TiZrC (#156) was studied in r2SCAN, where its resistivity ρ at 300 K equals 26.8 micro-ohm cm.